Simulation summary

| formula | symmetry | case | method | remark | result | lab value |
|---|---|---|---|---|---|---|
| NbPd<sub>6</sub>Au | P4/mmm | - | r2SCAN | - | elastic shear modulus 69 GPa; Young's modulus of elasticity 184 GPa | - |
| Ba<sub>6</sub>O<sub>5</sub> | C2/m | - | r2SCAN | the magnetic order is undecided | largest site-resolved magnetic moment 0.02 Bohr magnetons; magnetization 0.04 T; magnitude of the spin polarization at the Fermi level 6 % | - |
| MgTeO<sub>4</sub> | Pbcn | - | r2SCAN | - | maximum directional lattice thermal conductivity at 300 K from the Boltzmann transport equation with r2SCAN 10.30 W/(m K) | - |
| corundum-type Ti<sub>2</sub>O<sub>3</sub> | R-3c | - | r2SCAN+DMFT at 600 K with no U on the anions, paramagnetic, from the conductivity under 0.5 eV | - | DMFT plasma energy from the partial conductivity sum rule with a cutoff of 0.5 eV 2.11 eV | - |
| stannite Cu<sub>2</sub>MgSnS<sub>4</sub> | - | - | DD-RSH-CAM with spin-orbit coupling | - | calculated E<sub>gap</sub> 2.08 eV | band gap = 1.6 eV |
| Sr<sub>6</sub>SnO<sub>8</sub> | Fm-3m | - | TASK | - | calculated TASK lowest direct band gap minus fundamental band gap 0.14 eV | - |
| Sc<sub>11</sub>Nb<sub>3</sub>O<sub>24</sub> | P1 | - | HSE06 | - | calculated min. direct gap 4.96 eV; calculated band gap in the presence of spin-orbit coupling 4.91 eV; ρ 4.47 g cm⁻³; energy above the lowest-energy combination of other phases 14 meV atom⁻¹ | - |
| GaSiO<sub>3</sub> | P-31m | - | Slack's formula on r2SCAN's elastic constants | - | κ<sub>lat</sub> at 300 K from Slack's equation 12.1 W/(m K) | - |
| RbClO4 | Pnma | - | r2SCAN | - | r2SCAN-calculated ε<sub>inf</sub> 2.23 | - |
| MgIrBr6 | C2 | (111) surface | r2SCAN | - | specific surface energy 0.14 J/m^2 | - |
| Pd<sub>4</sub>AuB(30-2) | C2/m | - | r2SCAN | - | specific surface energy 1.51 J/m^2 | - |
| SnSb<sub>2</sub>Te<sub>4</sub> | R-3m | temperature: 300 | HSE06+D3 | - | HSE06-BTE ratio of four-phonon to total scattering for heat-conducting modes at T = 300 K 10.7 %; cutoff MFP giving half of the total lattice thermal conductivity at 300 K by the BTE with the HSE06 hybrid functional 8.6 nm | - |
| BaSr3Zr4O12 | Pm | - | r2SCAN | - | highest piezoelectric coupling k² for thickness-longitudinal vibration 0.1 %; maximum longitudinal piezoelectric coefficient d<sub>33</sub> 2.0 pC/N; e<sub>33</sub>,max 0.37 C/m²; maximum effective transverse piezoelectric coefficient e<sub>31</sub>,f 0.43 C/m²; maximum piezoelectric voltage constant g<sub>33</sub> 5.8 mV m/N; (e<sub>31</sub>,f²/ε)_max 0.5 GPa | - |
| MgHgZn2S4 | I-42m | (001) surface | r2SCAN+rVV10 | - | specific surface energy 0.82 J/m^2 | - |
| A-type Y<sub>2</sub>O<sub>3</sub> | P-3m1 | - | HSE06 | - | calculated min. direct gap 6.03 eV; calculated band gap in the presence of spin-orbit coupling 5.74 eV | Y2O3 (Ia-3): band gap = 5.5 eV; Y2O3 (cubic, Ia-3): band gap = 5.6 eV |
| CaFe<sub>4</sub>Al<sub>8</sub> | I4/mmm | - | r2SCAN | - | bulk modulus B 102 GPa | - |
| ZnNiGeO<sub>4</sub> | P4<sub>1</sub>22 | - | r2SCAN+U | - | calculated E<sub>gap</sub> 2.58 eV | - |
| PdCr<sub>2</sub>O<sub>6</sub> | Pnnm | - | r2SCAN+U | - | bulk modulus B 169 GPa | - |
| Bi3VO7 | P-1 | - | a fit to the RPA's screening (on r2SCAN's bands) | - | range-separation parameter 1.30 Å⁻¹ | - |
| NbNiSi | Pnma | element: Ni | r2SCAN, harmonic | - | min. optical phonon freq. at Γ (DFT-r2SCAN, neg. if imag.) 115 cm⁻¹; highest Γ-point phonon frequency without LO-TO splitting (r2SCAN) 424 cm⁻¹; lowest r2SCAN vibrational frequency among modes that double the unit cell (negative for an imaginary mode) 82 cm⁻¹; frequency of the leading phonon instability in r²SCAN (negative, 0 if no mode is unstable) 0 cm⁻¹; r²SCAN maximum phonon frequency ω<sub>max</sub> 427 cm⁻¹; average phonon frequency (r2SCAN) 250 cm⁻¹ | - |
| AgC<sub>2</sub>O<sub>2</sub>(100) | P2<sub>1</sub>/c | - | r2SCAN+rVV10 | - | ionization potential 5.64 eV | - |
| BaFeF<sub>4</sub> | Cmc2<sub>1</sub> | - | r2SCAN | - | ΔH<sub>f</sub> -3.29 eV per atom | - |
| MgHg<sub>4</sub>Te<sub>5</sub>(120) | I-4 | - | r2SCAN+rVV10 | - | specific surface energy 0.30 J/m^2 | - |
| Mg<sub>2</sub>Co<sub>5</sub>B<sub>4</sub>(010) | Fmmm | - | r2SCAN | - | work function Φ 3.84 eV | - |